Q: What does r2SCAN give for a Ga atom (bonded to 4 O; 3.36 Å from the defect) at interstitial H (charge +1; as a hydroxyl; nearest metals Zn at 2.6 Å, In at 2.6 Å, In at 2.7 Å, Ga at 3.4 Å and Ga at 3.4 Å) in amorphous InGaZnO4 (cooled at 270 K/ps) (remark: not checked against measurements; a learned potential made the glass; without the cell's charged background, about 0.2 eV higher per unit of positive charge; with the core hole its sign may differ)?
A: The initial-state gallium 1s core-electron binding energy minus its mean value in the film without defects is 0.14 eV and the initial-state Ga 1s core-level binding energy shift relative to the same atom in the defect-free structure is 0.18 eV.